formula & symmetry & functional & width of hyperbolic range [eV] & mean interband ε2 from 800 to 2500 nm \\
\hline
In$_4$Mg & I4/m, tetragonal & r²SCAN & 0.00 & 83 \\
Sr5Nb5O17 & Pnnm & r²SCAN & 0.18 & 4.3 \\
In$_4$Ni$_2$MgSr & Amm2, orthorhombic & r²SCAN & 0.00 & 37 \\
GaCo$_3$Y$_2$ & P6$_3$/mmc, hexagonal & r²SCAN & 0.00 & 41 \\
AgIn2Ga2 & Ibam & r²SCAN & 0.00 & 63 \\
ZnIrMg$_2$ & Pmmn, orthorhombic & r²SCAN & 0.00 & 36 \\
Zn$_8$Pd$_3$Sr$_3$ & Immm, orthorhombic & r²SCAN & 0.00 & 36 \\
AgCu$_8$Sc$_3$ & P3m1, trigonal & r²SCAN & 0.00 & 47 \\
Au$_3$NiY$_4$ & Pmm2, orthorhombic & r²SCAN & 0.00 & 40 \\
MoSc$_2$ & P4/nmm, tetragonal & r²SCAN & 0.00 & 45 \\
Rh$_3$V$_2$Mg & P4/mmm, tetragonal & r²SCAN & 0.00 & 49 \\
CaPd5As2 & Immm & r²SCAN & 0.00 & 32 \\
Mo$_2$W$_2$Nb$_3$ & R$\bar{3}$m, rhombohedral & r²SCAN & 0.00 & 37 \\
ordered Sr$_{0.5}$Ca$_{0.5}$Au$_2$Sn & R$\bar{3}$m, rhombohedral & r²SCAN & 0.00 & 56 \\
AlGa$_5$Y & P4/mmm, tetragonal & r²SCAN & 0.00 & 62 \\
RhVH & P4/mmm, tetragonal & r²SCAN & 0.00 & 34 \\
InTiFe$_2$ & P4/mmm, tetragonal & r²SCAN & 0.00 & 31 \\
ZrAg2Zn & P4mm & r²SCAN & 0.00 & 42 \\
Au$_2$Cu$_3$Y & P6/mmm, hexagonal & r²SCAN & 0.00 & 34 \\
Mg2PdZn3 & R-3m & r²SCAN & 0.00 & 36 \\
ZnIr$_3$Y$_3$ & Cmcm, orthorhombic & r²SCAN & 0.00 & 33 \\
MnNb$_2$Ta & I4/mmm, tetragonal & r²SCAN & 0.00 & 39 \\
In$_3$Pd$_2$Mg & Cmcm, orthorhombic & r²SCAN & 0.00 & 48 \\
ordered Ba$_{1.5}$Sr$_{1.5}$Ag$_2$ & Amm2, orthorhombic & r²SCAN & 0.00 & 35 \\
Ni$_3$Tb$_2$B$_6$ & Cmmm, orthorhombic & r²SCAN & 0.00 & 37 \\
Fe2NiIr & Cmmm & r²SCAN & 0.00 & 53 \\
Ir$_2$Mg$_4$LaCa & Amm2, orthorhombic & r²SCAN & 0.00 & 34 \\
WNbTa & C2/m, monoclinic & r²SCAN & 0.00 & 31 \\
Al$_2$Ag$_2$La & P4/nmm, tetragonal & r²SCAN & 0.00 & 29 \\
CuPt$_4$Sr$_2$Sb$_3$ & P$\bar{4}$m2, tetragonal & r²SCAN & 0.00 & 20 \\
InCu$_2$Ba & R$\bar{3}$m, rhombohedral & r²SCAN & 0.00 & 19 \\
Pd$_4$Ni & I4/mmm, tetragonal & r²SCAN & 0.00 & 49 \\